Computed values

| Formula | Space group | System | Method | Result |
|---|---|---|---|---|
| YScAl2N4 | Pmm2 | -2% biaxial strain in the (001) plane | GGA-PBE | lattice constant a 3.018 Å; lattice constant b 4.500 Å; lattice constant c 6.247 Å; density 4.773 g/cm³; mean distance to the nearest neighbour 2.092 Å; shortest distance from N to its first shell of neighbours 2.011 Å |
| Ta₅W₃ | P2/m | - | r²SCAN | lattice constant a 5.412 Å; lattice constant b 4.576 Å; lattice constant c 5.639 Å; density 17.58 g/cm³; mean distance to the nearest neighbour 2.759 Å; β of the conventional cell 100.0 ° |